Simulation summary

HISS run on O vacancy with added H near the interface of SiO₂ on the polar faces of GaN, 1.4 Å into the amorphous SiO2 from interface 2, the N face, (000-1), of GaN against SiO2 (remark: one site in one model; includes a wider rearrangement of the stack; the passivant doesn't stay bonded at the defect; not checked against measurements) finished: E_pass (vs. H₂ molecules, EF at GaN midgap, exothermic if negative) = 0.24 eV